Simulation summary

[MGGAC] Mo2V [C2/m]: density of states within about 0.2 eV of the Fermi level = 0.536 states/eV per atom
[r2SCAN+SOC] Zn3Ta [P63/mmc], (0001)-oriented surface, film thickness 15.5 Å: density of states within about 0.2 eV of the Fermi level = 0.489 states/eV per atom
[optB88-vdW] AgW6 [C2/m], (110)-oriented surface, film thickness 8.1 Å: density of states within about 0.2 eV of the Fermi level = 0.852 states/eV per atom
[LDA] ZnNb2Hf2 [I4/mmm]: density of states within about 0.2 eV of the Fermi level = 1.017 states/eV per atom